Calculated properties

With r2SCAN, we obtain for Ta3MoGa2C2 [P3m1] a Mo-site V_zz of -0.32 ×10²¹ V/m², an electric field gradient asymmetry η at the molybdenum nucleus of 0.00, an absolute value of the nuclear quadrupole coupling constant of molybdenum of 0.168 MHz and a highest Mo NQR frequency of 0.050 MHz.
With r2SCAN, we obtain for Ta2GaC [R-3m] a Ta-site V_zz of 6.35 ×10²¹ V/m², an electric field gradient asymmetry η at the tantalum nucleus of 0.05, an absolute value of the nuclear quadrupole coupling constant of tantalum of 487 MHz, a highest Ta NQR frequency of 104 MHz, a Ga-site V_zz of -14.8 ×10²¹ V/m² and an electric field gradient asymmetry η at the gallium nucleus of 0.02.
With r2SCAN+rVV10, we obtain for RbTlS2 [I4/mcm] a Rb-site V_zz of 4.10 ×10²¹ V/m², an electric field gradient asymmetry η at the rubidium nucleus of 0.00, an absolute value of the nuclear quadrupole coupling constant of rubidium of 13.2 MHz, a highest Rb NQR frequency of 6.62 MHz, a Tl-site V_zz of -13.0 ×10²¹ V/m² and an electric field gradient asymmetry η at the thallium nucleus of 0.00.
With r2SCAN, we obtain for CaRh6Si3As [P-6m2] an As-site V_zz of 3.46 ×10²¹ V/m², an electric field gradient asymmetry η at the arsenic nucleus of 0.00, an absolute value of the nuclear quadrupole coupling constant of arsenic of 26.0 MHz and a highest As NQR frequency of 13.0 MHz.